Relaxed structures from a DFT study of interstitial Cu at the P core of the perfect 60° dislocation in InP (F-43m)

They can include metastable forms and reference structures, such as a clean host or a free molecule. Learned potentials proposed many of the starting structures, and made any amorphous part.

The defect in the dipole's cell (CuIn288P288, charge +1), relaxed in r2SCAN:
577
Lattice="19.6787 -20.5315 -0.9592 23.5939 20.5315 0.4259 0 0 16.707" pbc="T T T"
P 23.945 -3.849 -0.059
In 19.076 -2.993 -0.052
In 26.354 -2.987 -0.06
P 21.722 -7.263 0.134
P 29.094 -7.183 0.13
In 24.125 -6.409 0.092
P 16.757 -3.943 0.115
P 31.582 -3.568 0.087
P 21.504 -17.538 0.218
In 23.954 -16.654 0.211
P 24.129 -14.089 0.225
In 26.57 -13.248 0.223
P 26.641 -10.665 0.187
In 21.78 -9.823 0.204
In 29.074 -9.793 0.204
In 16.937 -6.473 0.234
In 31.523 -6.224 0.184
P 11.375 -0.591 0.177
In 16.801 -16.687 0.278
P 16.947 -14.134 0.346
In 19.343 -13.253 0.27
P 19.385 -10.699 0.272
In 14.627 -9.867 0.414
P 14.568 -7.339 0.436
In 34.208 -2.893 0.408
P 12.243 -10.715 0.549
In 12.101 -3.044 0.457
P 42.133 -0.472 0.592
In 37.468 0.434 0.621
In 9.839 -6.609 0.667
P 34.995 -0.414 0.698
P 7.422 -7.322 0.779
P 9.848 -4.115 0.835
P 37.995 2.954 0.776
In 33.446 4.069 0.944
In 35.855 7.3 0.899
In 5.343 -2.939 0.954
P 33.437 6.574 1.007
In 1.307 0.462 1.118
P 31.087 3.189 1.068
In 31.02 10.69 1.117
P 5.99 -0.443 1.169
In 8.486 0.403 1.223
P 9.159 2.899 1.184
In 11.733 3.579 1.186
P 11.757 6.235 1.209
In 28.658 7.356 1.177
P 14.205 9.808 1.237
P 28.621 9.881 1.212
In 26.445 3.879 1.348
P 26.31 6.423 1.299
In 14.175 7.19 1.29
P 21.48 9.801 1.336
In 16.641 10.66 1.312
In 23.878 10.685 1.306
P 16.727 13.245 1.321
P 23.948 13.242 1.349
In 26.34 14.146 1.307
P 16.832 2.909 1.394
In 19.241 3.807 1.439
P 19.102 6.372 1.363
In 21.508 7.24 1.358
In 19.173 14.084 1.365
P 19.403 16.648 1.437
P 26.536 16.696 1.408
In 21.86 17.539 1.445
P 24.104 2.957 1.454
P 15.076 -0.71 1.598
P 22.172 -0.469 1.714
P 29.323 -0.42 1.704
In 17.347 0.374 1.679
In 24.533 0.427 1.699
In 22.682 -2.992 2.006
In 31.422 0.862 2.012
P 20.305 -3.861 2.057
P 27.686 -3.8 2.064
In 30.127 -2.893 2.112
P 25.38 -7.242 2.191
In 20.502 -6.412 2.219
In 27.8 -6.376 2.2
In 15.59 -3.113 2.238
In 20.345 -16.666 2.313
In 22.932 -13.233 2.315
P 22.992 -10.669 2.294
P 30.276 -10.727 2.295
In 25.411 -9.815 2.268
P 18.131 -7.305 2.327
P 32.734 -7.168 2.293
P 17.928 -17.577 2.358
P 20.519 -14.109 2.354
In 15.803 -13.245 2.447
In 18.198 -9.848 2.37
In 35.206 -6.394 2.446
P 15.811 -10.708 2.49
In 13.362 -6.487 2.525
P 13.245 -3.963 2.524
P 35.395 -3.815 2.503
In 37.913 -2.998 2.57
In 11.049 -9.914 2.654
P 11.018 -7.405 2.737
P 38.56 -0.49 2.703
In 41.012 0.426 2.687
In 34.043 0.683 2.828
In 6.286 -6.443 2.885
In 8.779 -3.181 2.943
In 36.944 3.919 2.878
P 6.379 -3.907 3.015
P 34.551 3.165 3.011
P 37.008 6.446 2.973
In 32.256 7.377 3.112
P 2.429 -0.431 3.208
In 29.913 4.052 3.168
P 32.218 9.889 3.188
P 9.519 -0.734 3.304
In 13.529 0.257 3.343
In 4.886 0.47 3.259
P 13.122 2.835 3.289
P 5.459 2.996 3.256
In 7.961 3.807 3.28
P 8.094 6.387 3.27
P 29.865 6.56 3.252
In 10.562 7.183 3.291
In 13.005 10.738 3.311
In 27.444 10.725 3.312
P 27.644 3.012 3.442
In 15.548 3.768 3.448
P 15.444 6.355 3.395
P 22.73 6.393 3.449
In 17.868 7.224 3.443
In 25.11 7.279 3.391
P 17.859 9.8 3.407
P 25.067 9.828 3.388
In 20.28 10.659 3.426
P 27.483 13.263 3.38
In 22.779 14.106 3.447
In 22.889 3.84 3.526
P 20.364 13.224 3.452
P 23.008 16.663 3.528
In 25.426 17.584 3.51
P 20.509 2.959 3.55
P 18.604 -0.473 3.801
P 25.765 -0.469 3.825
In 20.959 0.426 3.784
In 28.082 0.501 3.755
P 23.948 -3.848 4.12
In 19.098 -2.989 4.136
In 26.355 -2.985 4.117
P 21.723 -7.261 4.313
P 29.095 -7.186 4.302
In 24.126 -6.408 4.269
P 16.779 -3.942 4.32
P 31.582 -3.568 4.262
P 21.505 -17.538 4.396
In 23.956 -16.653 4.386
P 24.13 -14.089 4.401
In 19.342 -13.252 4.449
In 26.573 -13.25 4.394
P 26.642 -10.666 4.36
In 21.78 -9.821 4.382
In 29.077 -9.798 4.368
In 16.934 -6.473 4.427
In 31.523 -6.225 4.357
P 11.435 -0.632 4.404
In 16.8 -16.687 4.455
P 16.946 -14.134 4.525
P 19.385 -10.698 4.455
In 14.624 -9.854 4.587
P 14.558 -7.323 4.6
In 12.082 -3.091 4.628
In 34.208 -2.893 4.583
P 12.244 -10.71 4.728
In 9.83 -6.609 4.841
P 42.133 -0.47 4.772
In 37.466 0.434 4.797
P 34.994 -0.414 4.874
P 7.416 -7.325 4.956
P 9.818 -4.117 5.006
P 37.995 2.954 4.953
In 5.363 -2.933 5.124
In 33.446 4.071 5.122
In 35.856 7.304 5.077
P 31.088 3.191 5.246
P 33.438 6.576 5.185
P 6.046 -0.445 5.334
In 1.307 0.462 5.302
In 31.018 10.689 5.293
In 8.573 0.391 5.367
P 9.205 2.903 5.358
In 11.788 3.609 5.375
P 11.769 6.254 5.388
In 28.658 7.357 5.353
P 14.209 9.822 5.415
P 28.62 9.881 5.388
In 26.445 3.881 5.524
P 19.112 6.382 5.54
P 26.31 6.425 5.475
In 14.185 7.207 5.466
In 21.516 7.247 5.536
P 21.486 9.808 5.513
In 16.646 10.668 5.489
In 23.884 10.689 5.483
P 23.955 13.246 5.526
P 16.729 13.252 5.498
In 19.176 14.088 5.543
In 26.348 14.15 5.482
P 14.932 -0.578 5.575
P 16.851 2.946 5.578
P 24.104 2.959 5.629
In 19.261 3.817 5.621
P 19.404 16.651 5.615
P 26.552 16.699 5.583
In 21.862 17.541 5.625
In 17.267 0.398 5.801
P 22.188 -0.468 5.905
P 29.324 -0.418 5.883
In 24.545 0.431 5.885
P 20.312 -3.859 6.246
P 27.688 -3.798 6.239
In 22.69 -2.992 6.189
In 31.422 0.865 6.191
In 15.519 -3.005 6.328
In 30.129 -2.891 6.288
In 25.412 -9.815 6.442
P 25.382 -7.242 6.367
In 20.505 -6.41 6.399
In 27.801 -6.373 6.372
P 17.927 -17.576 6.534
In 20.343 -16.665 6.488
P 20.52 -14.109 6.531
In 22.932 -13.231 6.488
P 22.993 -10.667 6.47
P 30.275 -10.711 6.468
P 18.133 -7.3 6.514
P 32.735 -7.16 6.47
In 15.803 -13.239 6.623
In 18.198 -9.844 6.552
In 35.208 -6.39 6.623
P 15.81 -10.7 6.663
In 13.372 -6.485 6.703
P 13.236 -3.961 6.703
P 35.395 -3.811 6.68
In 37.912 -2.996 6.747
In 11.05 -9.902 6.832
P 11.02 -7.391 6.912
P 38.558 -0.488 6.88
In 41.008 0.427 6.865
In 34.043 0.684 7.005
In 6.292 -6.434 7.062
In 8.792 -3.159 7.123
In 36.945 3.921 7.055
P 37.01 6.448 7.15
P 6.391 -3.896 7.194
P 34.552 3.166 7.188
In 29.913 4.056 7.346
In 32.257 7.381 7.29
P 2.454 -0.43 7.381
In 4.922 0.466 7.417
P 5.468 2.997 7.427
In 7.972 3.807 7.437
P 8.097 6.389 7.441
P 29.866 6.564 7.429
P 32.22 9.895 7.366
P 9.55 -0.711 7.51
In 13.554 0.271 7.497
P 13.129 2.852 7.491
In 10.557 7.206 7.454
In 13.006 10.749 7.486
In 27.447 10.73 7.49
P 27.644 3.014 7.619
In 15.551 3.786 7.628
P 15.449 6.371 7.574
P 22.734 6.394 7.627
In 17.875 7.233 7.619
In 25.113 7.281 7.568
P 17.864 9.808 7.584
P 25.071 9.831 7.565
In 20.285 10.664 7.602
P 20.369 13.229 7.628
P 27.489 13.268 7.558
In 22.786 14.11 7.623
P 20.513 2.963 7.733
In 22.895 3.84 7.706
P 23.019 16.667 7.704
In 25.44 17.587 7.684
P 18.551 -0.463 7.934
In 20.924 0.423 7.943
In 28.085 0.504 7.936
P 25.77 -0.47 8.008
P 23.952 -3.849 8.3
In 19.069 -2.978 8.301
In 26.36 -2.986 8.296
In 24.13 -6.409 8.447
P 16.725 -3.878 8.439
P 31.583 -3.565 8.439
P 26.643 -10.664 8.534
In 29.071 -9.78 8.538
P 21.727 -7.262 8.491
P 29.094 -7.174 8.476
In 31.525 -6.22 8.534
P 21.506 -17.538 8.568
In 16.801 -16.685 8.631
In 23.956 -16.652 8.552
P 24.13 -14.088 8.573
In 19.343 -13.252 8.626
In 26.571 -13.248 8.563
P 19.388 -10.698 8.633
In 21.783 -9.821 8.559
In 16.92 -6.422 8.586
P 11.476 -0.617 8.601
P 16.947 -14.131 8.7
In 14.628 -9.851 8.764
P 14.562 -7.318 8.779
In 12.088 -3.083 8.807
In 34.208 -2.891 8.761
P 12.247 -10.706 8.902
P 42.137 -0.47 8.944
In 9.834 -6.598 9.019
In 37.466 0.435 8.975
P 7.421 -7.317 9.134
P 34.994 -0.413 9.052
P 37.996 2.955 9.13
P 9.823 -4.101 9.19
In 5.373 -2.928 9.303
In 33.447 4.072 9.298
In 35.857 7.308 9.252
P 31.088 3.192 9.422
P 33.44 6.578 9.362
P 6.058 -0.438 9.517
In 1.313 0.462 9.466
P 9.198 2.926 9.537
In 11.764 3.668 9.528
In 28.659 7.36 9.531
In 31.02 10.695 9.47
In 8.579 0.415 9.555
P 11.76 6.296 9.558
In 14.186 7.223 9.641
P 14.21 9.834 9.591
P 28.623 9.885 9.566
P 14.957 -0.582 9.726
In 26.446 3.88 9.703
P 19.114 6.387 9.718
P 26.311 6.425 9.654
In 21.52 7.249 9.713
P 21.489 9.81 9.69
In 16.649 10.674 9.666
In 23.887 10.692 9.66
P 23.959 13.249 9.703
P 16.731 13.256 9.675
In 19.178 14.091 9.719
In 26.352 14.153 9.659
P 16.852 2.954 9.756
P 24.104 2.959 9.808
In 19.265 3.824 9.801
P 19.406 16.653 9.79
P 26.561 16.703 9.761
In 21.864 17.542 9.797
In 17.287 0.412 9.976
P 22.163 -0.467 10.07
P 29.327 -0.418 10.061
In 24.528 0.427 10.056
P 20.297 -3.856 10.407
P 27.691 -3.799 10.42
In 22.678 -2.991 10.359
In 31.423 0.866 10.37
P 25.385 -7.243 10.545
In 15.526 -3.009 10.518
In 30.131 -2.891 10.467
P 22.997 -10.67 10.646
P 30.268 -10.681 10.639
In 25.415 -9.816 10.619
P 32.736 -7.156 10.648
In 20.501 -6.408 10.571
In 27.804 -6.376 10.554
P 17.929 -17.575 10.709
In 20.346 -16.667 10.663
P 20.523 -14.111 10.706
In 22.935 -13.233 10.665
In 18.195 -9.832 10.72
P 18.123 -7.284 10.669
In 15.805 -13.24 10.799
P 15.812 -10.701 10.839
In 35.209 -6.388 10.801
In 13.374 -6.492 10.882
P 13.239 -3.961 10.88
P 35.397 -3.81 10.857
In 37.914 -2.995 10.923
In 11.052 -9.905 11.007
In 41.012 0.427 11.038
P 11.022 -7.393 11.086
P 38.561 -0.488 11.055
In 6.298 -6.425 11.24
In 34.045 0.685 11.183
In 36.946 3.922 11.231
In 8.817 -3.145 11.316
P 37.011 6.449 11.325
P 6.41 -3.883 11.374
In 13.451 0.399 11.442
P 34.553 3.167 11.364
In 29.914 4.055 11.522
In 32.258 7.381 11.466
P 32.221 9.895 11.541
P 2.443 -0.429 11.553
In 4.902 0.475 11.582
P 5.455 3.002 11.6
In 7.953 3.815 11.616
P 8.088 6.397 11.617
P 29.867 6.563 11.605
In 10.534 7.249 11.614
P 9.546 -0.666 11.738
P 13.089 2.937 11.654
In 25.112 7.281 11.746
P 25.071 9.832 11.743
In 27.449 10.734 11.667
In 13.008 10.754 11.665
P 27.494 13.274 11.736
P 27.644 3.013 11.796
In 15.553 3.797 11.8
P 15.445 6.377 11.75
P 22.732 6.393 11.806
In 17.875 7.233 11.796
P 17.862 9.808 11.761
In 20.284 10.663 11.779
P 20.367 13.228 11.805
In 22.784 14.109 11.798
P 20.51 2.959 11.911
In 22.892 3.838 11.884
P 23.014 16.666 11.878
In 25.433 17.586 11.856
P 18.538 -0.471 12.117
In 20.916 0.418 12.122
In 28.081 0.502 12.109
P 25.765 -0.471 12.177
P 23.946 -3.85 12.47
In 19.078 -2.985 12.479
In 26.355 -2.987 12.471
In 24.128 -6.41 12.621
P 16.738 -3.894 12.617
P 31.584 -3.566 12.618
P 21.504 -17.538 12.747
In 23.953 -16.652 12.734
In 26.572 -13.245 12.746
P 26.643 -10.663 12.715
In 21.783 -9.823 12.733
In 29.074 -9.789 12.731
P 21.724 -7.263 12.662
P 29.095 -7.18 12.66
In 31.524 -6.221 12.714
P 11.554 -0.648 12.707
In 16.802 -16.686 12.807
P 24.131 -14.088 12.753
In 19.344 -13.252 12.798
P 19.386 -10.697 12.799
In 16.926 -6.439 12.761
P 16.948 -14.133 12.875
In 14.629 -9.857 12.94
In 34.209 -2.892 12.938
P 14.564 -7.324 12.957
In 12.123 -3.152 13.015
P 12.246 -10.709 13.078
P 42.134 -0.47 13.12
In 9.838 -6.606 13.194
P 34.996 -0.413 13.229
In 37.468 0.435 13.151
P 7.421 -7.318 13.31
P 37.997 2.955 13.306
P 9.831 -4.107 13.375
In 35.857 7.305 13.429
In 5.361 -2.935 13.476
In 33.447 4.071 13.475
P 33.439 6.577 13.538
In 1.308 0.462 13.643
P 31.089 3.19 13.598
In 31.02 10.693 13.645
P 6.015 -0.433 13.687
P 9.167 2.921 13.713
In 11.697 3.783 13.692
P 11.738 6.368 13.717
In 28.659 7.359 13.706
P 28.623 9.884 13.742
In 8.501 0.409 13.776
P 26.31 6.424 13.83
In 14.19 7.221 13.826
P 14.209 9.832 13.771
In 16.648 10.671 13.845
In 23.882 10.688 13.837
In 26.346 14.15 13.835
P 14.91 -0.629 13.916
P 16.84 2.939 13.921
In 26.445 3.879 13.879
P 19.104 6.377 13.896
In 21.512 7.243 13.891
P 21.483 9.805 13.867
P 23.953 13.245 13.879
P 16.73 13.254 13.852
In 19.177 14.088 13.896
P 26.55 16.702 13.934
P 24.104 2.957 13.985
In 19.258 3.814 13.98
P 19.405 16.651 13.967
In 21.862 17.541 13.973
P 22.171 -0.471 14.239
P 29.324 -0.419 14.235
In 17.257 0.402 14.158
In 24.532 0.427 14.229
In 22.68 -2.995 14.534
In 31.422 0.863 14.544
P 20.301 -3.861 14.584
P 27.687 -3.8 14.595
In 30.128 -2.892 14.643
P 25.381 -7.243 14.721
In 20.503 -6.413 14.745
In 27.802 -6.376 14.732
In 15.549 -3.092 14.719
In 20.346 -16.666 14.842
In 22.934 -13.233 14.844
P 22.994 -10.669 14.823
P 30.272 -10.706 14.832
In 25.413 -9.816 14.799
P 18.129 -7.301 14.841
P 32.735 -7.162 14.826
P 17.929 -17.576 14.887
P 20.521 -14.109 14.882
In 18.198 -9.846 14.893
In 15.804 -13.244 14.975
P 15.811 -10.706 15.016
In 35.207 -6.391 14.979
P 35.396 -3.812 15.034
In 12.695 0.403 15.019
In 13.372 -6.524 15.07
P 13.251 -3.998 15.089
In 37.913 -2.997 15.101
In 11.048 -9.916 15.184
P 38.561 -0.489 15.233
In 41.011 0.426 15.216
P 11.015 -7.406 15.264
In 6.277 -6.457 15.418
In 34.044 0.684 15.359
In 36.946 3.919 15.408
In 8.75 -3.217 15.498
P 34.553 3.165 15.541
P 37.01 6.446 15.502
P 6.353 -3.922 15.552
In 32.255 7.377 15.642
P 2.432 -0.431 15.731
P 12.994 2.889 15.725
In 29.913 4.053 15.698
P 32.217 9.89 15.718
In 4.887 0.475 15.774
P 5.454 3 15.782
In 7.95 3.821 15.802
P 8.089 6.398 15.801
P 29.865 6.56 15.781
In 10.547 7.213 15.841
In 13.005 10.747 15.847
In 27.44 10.72 15.844
P 9.406 -0.765 15.887
P 15.419 6.31 15.927
In 25.108 7.275 15.922
P 17.85 9.783 15.937
P 25.064 9.824 15.919
P 27.475 13.257 15.912
P 27.644 3.012 15.973
In 15.5 3.701 15.966
P 22.728 6.388 15.981
In 17.846 7.201 15.974
In 20.272 10.649 15.956
P 20.361 13.217 15.981
In 22.777 14.103 15.975
In 25.427 17.583 16.034
Cu 14.904 -0.661 16.126
P 20.508 2.951 16.086
In 22.889 3.834 16.06
P 23.008 16.661 16.055
P 18.554 -0.476 16.288
In 20.927 0.41 16.291
In 28.081 0.501 16.285
P 25.764 -0.471 16.353
